Computed values

gaseous Pt(HCOO)F5; PW6B95-D3(BJ)//ωB97X-D3(BJ) (remark: the singlet is spin-contaminated, so the true gap may be twice this; strong spin-orbit coupling is left out); singlet–triplet splitting E(S) − E(T): 5.3 kJ mol⁻¹